Computed values

According to r2SCAN, CaY2Si2 [P4/mbm] has a mean Bader charge (Ca) of 1.24 e, a mean Bader charge (Y) of 1.38 e and a mean Bader charge (Si) of -1.85 e.

According to r2SCAN, MnCoAs2 [Pmc21] has a mean Bader charge (Mn) of 0.77 e, a mean Bader charge (Co) of 0.24 e and a mean Bader charge (As) of -0.51 e.

According to r2SCAN, Ag2Br2F [Pnma] has a mean Bader charge (Ag) of 0.73 e, a mean Bader charge (Br) of -0.38 e and a mean Bader charge (F) of -0.71 e.

According to r2SCAN, Nb2Pd5Pt5 [C2/m] has a mean Bader charge (Nb) of 1.68 e, a mean Bader charge (Pd) of -0.14 e and a mean Bader charge (Pt) of -0.53 e.

According to r2SCAN, La2Ni4PdSi3 [P-4m2] has a mean Bader charge (La) of 1.55 e, a mean Bader charge (Ni) of -0.50 e, a mean Bader charge (Pd) of -0.58 e and a mean Bader charge (Si) of -0.18 e.

At the r2SCAN level, NiFeS4 [P21/c] shows a mean Bader charge (Ni) of 0.77 e, a mean Bader charge (Fe) of 0.83 e and a mean Bader charge (S) of -0.40 e.

At the r2SCAN+rVV10 level, CsPbYI6 [P312] shows a mean Bader charge (Cs) of 0.84 e, a mean Bader charge (Pb) of 1.03 e, a mean Bader charge (Y) of 1.99 e and a mean Bader charge (I) of -0.64 e.

At the r2SCAN level, Ag2MoO4 [Cm] shows a mean Bader charge (Ag) of 0.71 e, a mean Bader charge (Mo) of 2.73 e and a mean Bader charge (O) of -1.04 e.

At the r2SCAN level, Ba5Nb2O9(O2) [C2/c] shows a mean Bader charge (Ba) of 1.59 e, a mean Bader charge (Nb) of 2.77 e and a mean Bader charge (O) of -1.23 e.

At the r2SCAN level, CaCu2S2 [P-3m1] shows a mean Bader charge (Ca) of 1.47 e, a mean Bader charge (Cu) of 0.47 e and a mean Bader charge (S) of -1.20 e.

According to r2SCAN+rVV10, CaLaAuSe3 [P21/m] has a mean Bader charge (Ca) of 1.52 e, a mean Bader charge (La) of 1.81 e, a mean Bader charge (Au) of -0.17 e and a mean Bader charge (Se) of -1.05 e.

At the r2SCAN level, Ti3InN [Cmcm] shows a mean Bader charge (Ti) of 1.15 e, a mean Bader charge (In) of -1.47 e and a mean Bader charge (N) of -2.00 e.

At the r2SCAN level, Nb3Pd2 [I4/mmm] shows a mean Bader charge (Nb) of 0.60 e and a mean Bader charge (Pd) of -0.90 e.

According to r2SCAN, Ca3MgAg3 [C2/m] has a mean Bader charge (Ca) of 1.34 e, a mean Bader charge (Mg) of 1.18 e and a mean Bader charge (Ag) of -1.74 e.

At the r2SCAN level, YbPt2 [Fd-3m] shows a mean Bader charge (Yb) of 1.46 e and a mean Bader charge (Pt) of -0.73 e.

At the r2SCAN level, Sr2ZnIrO6 [P-1] shows a mean Bader charge (Sr) of 1.64 e, a mean Bader charge (Zn) of 1.44 e, a mean Bader charge (Ir) of 2.25 e and a mean Bader charge (O) of -1.16 e.

According to r2SCAN, Dy3Ga5O12 [Ia-3d] has a mean Bader charge (Dy) of 2.24 e, a mean Bader charge (Ga) of 1.95 e and a mean Bader charge (O) of -1.37 e.

According to r2SCAN, Sc2Rh3Au3 [Pmmm] has a mean Bader charge (Sc) of 1.66 e, a mean Bader charge (Rh) of -0.47 e and a mean Bader charge (Au) of -0.63 e.

According to r2SCAN, Ti2Rh3Pd3 [Pmmm] has a mean Bader charge (Ti) of 1.57 e, a mean Bader charge (Rh) of -0.53 e and a mean Bader charge (Pd) of -0.51 e.

At the r2SCAN+rVV10 level, CaHPO4·2H2O [Cc] shows a mean Bader charge (Ca) of 1.67 e, a mean Bader charge (H) of 0.64 e, a mean Bader charge (P) of 3.86 e and a mean Bader charge (O) of -1.45 e.

At the r2SCAN level, La3Al [Pm-3m] shows a mean Bader charge (La) of 0.53 e and a mean Bader charge (Al) of -1.58 e.

According to r2SCAN, Ni5Cu4 [I4/mmm] has a mean Bader charge (Ni) of -0.02 e and a mean Bader charge (Cu) of 0.03 e.

At the r2SCAN+U level, RbZnMoF6 [Imma] shows a mean Bader charge (Rb) of 0.94 e, a mean Bader charge (Zn) of 1.53 e, a mean Bader charge (Mo) of 2.17 e and a mean Bader charge (F) of -0.77 e.

At the r2SCAN+rVV10 level, Cs2BeTe2 [Ibam] shows a mean Bader charge (Cs) of 0.75 e, a mean Bader charge (Be) of 1.52 e and a mean Bader charge (Te) of -1.51 e.

According to r2SCAN, InZrF5 [P21/c] has a mean Bader charge (In) of 0.94 e, a mean Bader charge (Zr) of 2.91 e and a mean Bader charge (F) of -0.77 e.

According to r2SCAN, Rb3BaBi(P2O7)2 [P21] has a mean Bader charge (Rb) of 0.90 e, a mean Bader charge (Ba) of 1.69 e, a mean Bader charge (Bi) of 2.11 e, a mean Bader charge (P) of 3.84 e and a mean Bader charge (O) of -1.56 e.

According to r2SCAN, Rh2Zn2Ge [P4/mbm] has a mean Bader charge (Rh) of -0.61 e, a mean Bader charge (Zn) of 0.43 e and a mean Bader charge (Ge) of 0.36 e.

According to r2SCAN, Mg3CuAu4 [P4/mmm] has a mean Bader charge (Mg) of 1.63 e, a mean Bader charge (Cu) of 0.29 e and a mean Bader charge (Au) of -1.29 e.

According to r2SCAN, Y5AuIn4 [P4/mmm] has a mean Bader charge (Y) of 1.47 e, a mean Bader charge (Au) of -1.79 e and a mean Bader charge (In) of -1.39 e.

According to r2SCAN, Sc4Zr3O12 [P-1] has a mean Bader charge (Sc) of 2.12 e, a mean Bader charge (Zr) of 2.67 e and a mean Bader charge (O) of -1.37 e.

According to r2SCAN, HoNiGe3 [Cmmm] has a mean Bader charge (Ho) of 1.60 e, a mean Bader charge (Ni) of -0.55 e and a mean Bader charge (Ge) of -0.35 e.

According to r2SCAN, Ti8ZnSb2 [C2/m] has a mean Bader charge (Ti) of 0.58 e, a mean Bader charge (Zn) of -1.39 e and a mean Bader charge (Sb) of -1.61 e.